Simulation summary

At the transition-state theory on r2SCAN+rVV10 level, the etch step (*N)SiF3 + MeOH(g) → *NH + SiF3(OCH3)(g) (MeOH breaking the last Si-N back bond; once the site has reacted with 2 HF; the site also has a dative bond) on (0001)-oriented β-Si₃N₄ covered by NH₂ and NH species at respective areal densities of 6.0 and 6.0 per nm² (1.50 nm² surface cell) (remark: this method missed its lab check on barriers; the reference surface relaxed to a lower form) shows a log10(r/s⁻¹) for barrier crossing per vacant site from the gas at 1 Torr and 25 °C of -5.0, a log10(r/s⁻¹) for barrier crossing per vacant site from the gas at 1 Torr and 250 °C of -2.5, a log10(r/s⁻¹) for barrier crossing per vacant site from the gas at 1 Torr and 600 °C of -1.1, a base-10 logarithm of the first-order rate constant in s⁻¹ for reaction of the adsorbed reactant at 25 °C of -3.5, a base-10 logarithm of the first-order rate constant in s⁻¹ for reaction of the adsorbed reactant at 250 °C of 2.6 and a base-10 logarithm of the first-order rate constant in s⁻¹ for reaction of the adsorbed reactant at 600 °C of 5.9.